Calculated properties

Compound, Symmetry, Case, Functional, Remark, Surface formation energy [J m⁻²]
(HI)(I2), No. 2, (1-10) slab, r²SCAN+rVV10, -, 0.22
Mn5Fe3 (111), No. 65, -, r2SCAN, -, 2.19
Ga4GeSb2Se (110), No. 121, -, r2SCAN, -, 0.56
wurtzite LiBr (21-30), -, -, r2SCAN, -, 0.21
15R-ZnS, R3m, (11-20) surface, r²SCAN+rVV10, -, 0.65
Fe7Ni5 (113), No. 123, -, r2SCAN, -, 2.33
V2CP MAX phase, P63/mmc, (10-10) surface, r2SCAN, -, 1.85
BaSrCu2O4 (001), No. 123, -, r2SCAN, -, 0.96
Ca4Ti4O11, P1, (-112) surface, r2SCAN, -, 1.15
Ti4TaB6 (001), No. 38, -, r2SCAN, -, 2.34
HfNb2C2 (131), No. 15, -, r2SCAN, -, 2.11
MgSiAsP (012), No. 24, -, r2SCAN, -, 0.82
TaRu3 (10-12), No. 187, -, r2SCAN, -, 2.68
Sc2Ir (111), No. 227, -, r2SCAN, -, 1.50
LaSnBi (021), No. 63, -, r²SCAN+rVV10, -, 0.91
Ba3Bi2TeO9 (10-11), No. 165, -, r2SCAN, perhaps lowered by a distortion, 0.65